Calculations on the aqueous SiF3-OSiH3 + OH⁻ reaction (Si–O cleavage, SiO2 cluster model) (associative attack at 1 molar etchant, with 6 more water molecules included explicitly) with ωB97M-V/C-PCM//B3LYP-D4 (remark: this method missed its lab check; no saddle was found, so a constrained structure stands in for it) yield a Gibbs energy of the first transition state relative to the separated reactants (Si-O forms and H transfer, 25 °C) of 33.5 kJ/mol.